Computed values

We ran DFT-r2SCAN on an In atom (bonded to 6 O; 3.57 Å from the defect) at an O vacancy holding one H (charge +1; as H on metal; the missing O was bonded to 3 In and 1 Ga; nearest metals Ga at 1.9 Å, In at 2.2 Å, In at 2.4 Å, In at 2.6 Å and Zn at 3.3 Å) in a-InGaZnO4 (low density, 5.53 g/cc) (remark: such values missed their lab check, which had only other elements; a learned potential made the glass; includes a lasting rearrangement of the glass) and found that its ¹¹⁵In NQCC (C_Q) is -115 MHz and its η (EFG) is 0.57.